Calculated properties

Within PET-MAD-S 1.6 (machine-learned potential), NaAlSSe in R3m is found to have a G_Hill of 10.65 GPa, a Hill Young's modulus EH of 28.66 GPa, a C11 of 59.21 GPa, a C12 of 25.69 GPa, a C13 of 14.56 GPa and a C33 of 53.16 GPa.
PdPTe in #8 (under uniaxial strain of +1% in the [100] direction) was studied in DFT (LDA), where its DOS near EF (about ±0.2 eV) equals 0.416 states/eV per atom, its avg. Fermi velocity vF equals 7.670 10⁵ m/s, its energy relative to the unstrained structure equals 0.454 meV atom⁻¹ and its uniaxial stress (tension positive) equals 0.832 GPa.
Within SCAN, AuBiS2 in P3m1 is found to have a DOS near EF (about ±0.2 eV) of 0.247 states/eV per atom and an avg. Fermi velocity vF of 5.287 10⁵ m/s.
Sb₂RuCoO₆ in #99 (at 2 GPa) was studied in DFT (LDA) (remark: doubtful: it relaxed to a cell whose proportions differ from the given one's by over 8%), where its magnetic moment equals 0.00 Bohr magnetons per atom.